DFT results

[LDA] Co2Ag2CuIr (space group C2/m): computed band-gap energy = 0.00 eV
[GGA-PBEsol] Rb2AgBiBr6 (space group Fm-3m, cubic), [111] axis strained uniaxially by -1%: atomic volume = 34.6 Å3/atom
[MGGAC] RbBrF2 (space group R-3m, rhombohedral): harmonic mean of the directional hole effective masses = 3.231 m₀
[r²SCAN] Ti2Ag3 (space group I4/mmm, tetragonal): density of states within about 0.2 eV of the Fermi energy = 0.613 states/eV per atom, spin polarization P close to the Fermi level = 0.31 %, largest single-site spin moment (m_max) = 0.840 μ_B
[rev-vdW-DF2] PbO (space group P4/nmm, tetragonal): elastic constant C44 = 3.99 GPa, Poisson's ratio νH in the Hill approximation = 0.298
[GGA-PBEsol] Sc2Al3SiGe (space group P-1, triclinic), (001) in-plane biaxial strain of +4.5%: density of states within about 0.4 eV of the Fermi energy = 0.333 states/eV per atom, E_strained − E_unstrained = 39.26 meV atom⁻¹, average of the two in-plane principal stresses (tension taken as positive) = 7.297 GPa
[GGA-PBEsol] Fe3Pt2 (space group P-3m1, trigonal) (remark: doubtful): magnetocrystalline anisotropy K per atom (K > 0 for an easy axis) = -0.169 meV atom⁻¹, K_MCA (> 0 for an easy axis) = -1.796 MJ/m³
[GGA-PBEsol] Zr3HfO8 (space group Pmm2, orthorhombic), [100], [010] shear strain component = +1.5% (remark: without LO-TO splitting): highest phonon wavenumber at q = 0 (without LO–TO splitting) = 685 cm^-1
[MS-PBEl] Sn3Pb2Si (space group P3m1, trigonal): computed band-gap energy = 0.00 eV
[sX-LDA] Pb3CdS4 (space group P4/mmm, tetragonal), P4mm configuration: computed band-gap energy = 0.39 eV
[r²SCAN] Nb4AlGa (space group Cmmm, orthorhombic): formation enthalpy = -0.22 eV per atom
[DD-r2SCANH] LiLuH4 (space group I41/a, tetragonal): lowest photon energy hν with α ≥ 10 μm⁻¹ = 4.849 eV, R(589 nm) = 10.99 %, n(589 nm) = 1.992, imaginary part of the refractive index at 589 nm = 0.000, n(193 nm) = 2.152, imaginary part of the refractive index at 193 nm = 1.076
[GAM] Sn7S5SeTe (space group R3m, rhombohedral) (remark: doubtful): harmonic mean of the directional hole effective masses = 0.267 m₀
[PET-OMat-S (machine-learned potential)] MoCo4Ga3 (space group P4/mmm, tetragonal) (remark: without LO-TO splitting): highest phonon wavenumber at q = 0 (without LO–TO splitting) = 253 cm^-1
[HSE] HfZrO4 (space group Cmmm, orthorhombic), [100], [001] shear strain component = +2.25% (remark: doubtful): me* = 0.83 m₀
[r²SCAN] Ag2GeSTe2 (space group Cmc21): lowest photon energy hν with α ≥ 10 μm⁻¹ = 0.984 eV, R(589 nm) = 30.47 %, n(589 nm) = 2.940, imaginary part of the refractive index at 589 nm = 1.179, n(193 nm) = 1.803, imaginary part of the refractive index at 193 nm = 1.987